| crystal | symmetry | case | functional | remark | result |
|---|---|---|---|---|---|
| 4H-SiC | P6$_3$mc, No. 186 | Si-site vacancy complexed with an interstitial O atom, at a hexagonal (h) Si lattice site, total spin moment 1 μB in the +1 charge state and 0 μB in the 0 charge state | DD-r²SCAN + one-dimensional multiphonon theory with HSE06 coupling | the same atoms are lower as another defect; the spin is unsure; may be a broken-symmetry spin state; the carrier changes its orbital on the way; such values missed their lab check badly, and real capture can be far faster | σ$_p$(T = 300 K) for direct multiphonon capture of a hole at a defect of charge 0 5e-16 cm² |
| zinc-blende GaAs | F-43m | Ag on Ga's site, net spin 1 μB at charge -1 and 0 μB at charge -2 | r²SCAN + one-dimensional multiphonon theory with HSE06 coupling | other routes probably dominate; such values missed their lab check badly, and real capture can be far faster | σ$_n$ (direct multiphonon, 300 K, q = -1) 2.3e-22 cm² |
| diamond cubic Si | Fd-3m, No. 227 | substitutional S dopant complexed with a substitutional Sb dopant, overall spin moment 0 μB when the defect charge is +1, 1 μB when it is 0 | HSE06 + one-dimensional multiphonon theory | it has rearranged away from the named sites; depends on the cell's size; from an extrapolated curve; near or past the s-wave limit, so it only shows fast capture; depends on where the coupling is taken; such values missed their lab check badly, and real capture can be far faster | σ$_n$ (direct multiphonon, 300 K, q = +1) 2.5e-13 cm²; σ$_n$ (direct multiphonon, 150 K, q = +1) 4.5e-13 cm²; σ$_n$ (direct multiphonon, 450 K, q = +1) 1.8e-13 cm²; direct multiphonon electron capture coefficient at 300 K for the defect in charge state +1 5.2e-06 cm³/s; E$_a$ of the electron capture cross section around 300 K, defect initially in charge state +1 -0.02 eV |
| wurtzite GaN | - | Li at the Ga position complexed with Sc at the Ga position, overall spin moment 1 μB when the defect charge is -1, 0 μB when it is -2 | HSE06 + one-dimensional multiphonon theory | other routes probably dominate; depends on where the coupling is taken; such values missed their lab check badly, and real capture can be far faster | σ$_n$ (direct multiphonon, 300 K, q = -1) 1.3e-23 cm²; σ$_n$ (direct multiphonon, 450 K, q = -1) 1.6e-22 cm²; direct multiphonon electron capture coefficient at 300 K for the defect in charge state -1 3.5e-16 cm³/s; E$_a$ of the electron capture cross section around 300 K, defect initially in charge state -1 0.15 eV |
| monoclinic HfO$_2$ | - | Ca at the Hf position complexed with an O-site vacancy, O site in a shell of 3 Hf, mean radius 2.08 Å, charge states +1 and 0 with net moments of 1 μB and 0 μB respectively | DD-r²SCAN + one-dimensional multiphonon theory with HSE06 coupling | one charge is never the lowest (negative U); the host also self-traps holes; from an extrapolated curve; near or past the s-wave limit, so it only shows fast capture; such values missed their lab check badly, and real capture can be far faster | σ$_p$(T = 300 K) for direct multiphonon capture of a hole at a defect of charge 0 5e-14 cm² |
| Ga1 In1 O4 Zn1 | P2/m, No. 10 | Al at the Ga position complexed with a native O interstitial, no cation disorder, net spin moment per supercell 1 μB in charge state +1 and 0 μB in charge state 0 | HSE06 + one-dimensional multiphonon theory | from an extrapolated curve; such values missed their lab check badly, and real capture can be far faster | σ$_p$(T = 300 K) for direct multiphonon capture of a hole at a defect of charge 0 1.6e-16 cm²; σ$_p$(T = 150 K) for direct multiphonon capture of a hole at a defect of charge 0 1.4e-16 cm²; σ$_p$(T = 450 K) for direct multiphonon capture of a hole at a defect of charge 0 1.8e-16 cm²; hole capture coefficient C$_p$ at 300 K by direct multiphonon capture, initial charge state 0 1.3e-09 cm³/s; thermal activation energy of σ$_p$ near 300 K, hole capture by the defect in charge state 0 0.01 eV |